## Cu1 O8 W2 Y1 (space group #2)
GGA-PBEsol results
E_onset (α = 10 μm⁻¹): 1.941 eV
index of refraction at 589 nm: 2.699
index of refraction at 193 nm: 1.765
imaginary refractive index (193 nm): 1.046

## B1 Cr1 F6 Tl1 (space group #1)
r²SCAN results
E_onset (α = 10 μm⁻¹): 5.824 eV
optical reflectance for 589 nm light: 4.657 %
index of refraction at 589 nm: 1.550
imaginary refractive index (589 nm): 0.000
index of refraction at 193 nm: 1.872
imaginary refractive index (193 nm): 0.605

## BeCu2GeS4 (space group C2)
r²SCAN results
E_onset (α = 10 μm⁻¹): 1.991 eV
optical reflectance for 589 nm light: 33.44 %
index of refraction at 589 nm: 3.529
imaginary refractive index (589 nm): 0.834
index of refraction at 193 nm: 2.324
imaginary refractive index (193 nm): 1.258

## Ge1 O8 Si1 Zn4 (space group #82)
GGA-PBEsol results
E_onset (α = 10 μm⁻¹): 3.821 eV
optical reflectance for 589 nm light: 11.70 %
index of refraction at 589 nm: 2.040
imaginary refractive index (589 nm): 0.000
index of refraction at 193 nm: 2.110
imaginary refractive index (193 nm): 0.445

## cubic BaSnO3 (space group Pm-3m)
GGA-PBEsol results
E_onset (α = 10 μm⁻¹): 4.754 eV
optical reflectance for 589 nm light: 15.34 %
index of refraction at 589 nm: 2.266
imaginary refractive index (589 nm): 0.199
index of refraction at 193 nm: 2.492
imaginary refractive index (193 nm): 0.909
observed: refractive index = 2.2 (cubic perovskite, single crystal, at 400 nm)

## Ge1 Os2 Si1 (space group #4)
TPSS results
E_onset (α = 10 μm⁻¹): 0.924 eV
optical reflectance for 589 nm light: 49.23 %
index of refraction at 589 nm: 4.808
imaginary refractive index (589 nm): 2.037
index of refraction at 193 nm: 3.123
imaginary refractive index (193 nm): 2.965

## O5 Se1 Sn1 (space group #15)
r²SCAN results
E_onset (α = 10 μm⁻¹): 4.120 eV
optical reflectance for 589 nm light: 9.867 %
index of refraction at 589 nm: 1.916
imaginary refractive index (589 nm): 0.000
index of refraction at 193 nm: 2.024
imaginary refractive index (193 nm): 0.574

## Cu1 S1 Sr1 Te2 Y1 (space group #63)
GGA-PBEsol results
E_onset (α = 10 μm⁻¹): 2.132 eV
optical reflectance for 589 nm light: 35.83 %
index of refraction at 589 nm: 3.934
imaginary refractive index (589 nm): 0.425
index of refraction at 193 nm: 1.865
imaginary refractive index (193 nm): 2.183

## lithium niobate-type MgTiO3
DD-r2SCANH results
E_onset (α = 10 μm⁻¹): 5.897 eV
optical reflectance for 589 nm light: 12.00 %
index of refraction at 589 nm: 2.060
imaginary refractive index (589 nm): 0.000
index of refraction at 193 nm: 3.112
imaginary refractive index (193 nm): 1.018
observed: MgTiO3 (geikielite (hexagonal), R-3): refractive index = 2.19 (mean index)

## Al8 As7 Cd2 P1 S2 (space group #6)
GGA-PBEsol results
E_onset (α = 10 μm⁻¹): 2.744 eV
optical reflectance for 589 nm light: 31.45 %
index of refraction at 589 nm: 3.547
imaginary refractive index (589 nm): 0.143
index of refraction at 193 nm: 1.369
imaginary refractive index (193 nm): 2.478

## Ga1 In3 Mg2 O8 (space group #160)
BEEF-vdW results
E_onset (α = 10 μm⁻¹): 3.488 eV
optical reflectance for 589 nm light: 13.31 %
index of refraction at 589 nm: 2.147
imaginary refractive index (589 nm): 0.057
index of refraction at 193 nm: 2.005
imaginary refractive index (193 nm): 0.636

## Cu2TiF6 (space group P-31m)
GGA-PBEsol results
E_onset (α = 10 μm⁻¹): 0.911 eV
optical reflectance for 589 nm light: 7.443 %
index of refraction at 589 nm: 0.911
imaginary refractive index (589 nm): 0.534
index of refraction at 193 nm: 1.860
imaginary refractive index (193 nm): 0.678

## Lu4 O4 Te3 (space group #12)
r²SCAN results
remark: doubtful: the k-mesh, or the interpolation on it, may be too coarse
E_onset (α = 10 μm⁻¹): 0.864 eV
optical reflectance for 589 nm light: 12.88 %
index of refraction at 589 nm: 2.059
imaginary refractive index (589 nm): 0.310

## As2 Ba3 S8 (space group #164)
HSE results
E_onset (α = 10 μm⁻¹): 3.973 eV
optical reflectance for 589 nm light: 16.32 %
index of refraction at 589 nm: 2.356
imaginary refractive index (589 nm): 0.000
index of refraction at 193 nm: 2.893
imaginary refractive index (193 nm): 1.276

## Al2 As1 N1 (space group #8)
SG4 results
E_onset (α = 10 μm⁻¹): 2.438 eV
optical reflectance for 589 nm light: 33.60 %
index of refraction at 589 nm: 3.742
imaginary refractive index (589 nm): 0.234
index of refraction at 193 nm: 1.869
imaginary refractive index (193 nm): 2.211

## Pb1 S3 Sr2 (space group #15)
GGA-PBEsol results
E_onset (α = 10 μm⁻¹): 2.747 eV
optical reflectance for 589 nm light: 26.53 %
index of refraction at 589 nm: 3.124
imaginary refractive index (589 nm): 0.000
index of refraction at 193 nm: 1.717
imaginary refractive index (193 nm): 1.671

## RbAlS2 (space group C2/c)
WC results
E_onset (α = 10 μm⁻¹): 4.358 eV
optical reflectance for 589 nm light: 12.26 %
index of refraction at 589 nm: 2.077
imaginary refractive index (589 nm): 0.000
index of refraction at 193 nm: 2.457
imaginary refractive index (193 nm): 1.451

## Mo1 O8 W1 Zr1 (space group #9)
r²SCAN results
E_onset (α = 10 μm⁻¹): 3.827 eV
optical reflectance for 589 nm light: 16.46 %
index of refraction at 589 nm: 2.365
imaginary refractive index (589 nm): 0.000
index of refraction at 193 nm: 2.091

## Sb4 Se8 Si1 (space group #216)
TPSSh results
E_onset (α = 10 μm⁻¹): 1.939 eV
optical reflectance for 589 nm light: 38.94 %
index of refraction at 589 nm: 4.210
imaginary refractive index (589 nm): 0.662
index of refraction at 193 nm: 1.101
imaginary refractive index (193 nm): 1.915

## Bi1 Ir2 Sb1 Se2 (space group #4)
r²SCAN results
E_onset (α = 10 μm⁻¹): 1.616 eV
optical reflectance for 589 nm light: 52.22 %
index of refraction at 589 nm: 5.349
imaginary refractive index (589 nm): 2.114
index of refraction at 193 nm: 1.716
imaginary refractive index (193 nm): 2.457

## As1 P1 Rh1 (space group #14)
r²SCAN results
E_onset (α = 10 μm⁻¹): 1.219 eV
optical reflectance for 589 nm light: 47.26 %
index of refraction at 589 nm: 4.900
imaginary refractive index (589 nm): 1.533
index of refraction at 193 nm: 1.567
imaginary refractive index (193 nm): 2.334

## Ca12 O4 Si3 Sn1 (space group #229)
r²SCAN results
E_onset (α = 10 μm⁻¹): 0.468 eV
optical reflectance for 589 nm light: 27.71 %
index of refraction at 589 nm: 2.975
imaginary refractive index (589 nm): 0.813
index of refraction at 193 nm: 1.188
imaginary refractive index (193 nm): 1.578

## Cs3 K4 S4 Tl1 (space group #6)
r²SCAN results
E_onset (α = 10 μm⁻¹): 2.836 eV
optical reflectance for 589 nm light: 15.31 %
index of refraction at 589 nm: 2.286
imaginary refractive index (589 nm): 0.000
index of refraction at 193 nm: 1.521
imaginary refractive index (193 nm): 1.044

## Cs2CuAuCl6 (space group I4/mmm)
LC-ωPBE results
E_onset (α = 10 μm⁻¹): 5.931 eV
optical reflectance for 589 nm light: 10.70 %
index of refraction at 589 nm: 1.972
imaginary refractive index (589 nm): 0.000
index of refraction at 193 nm: 2.718
imaginary refractive index (193 nm): 1.706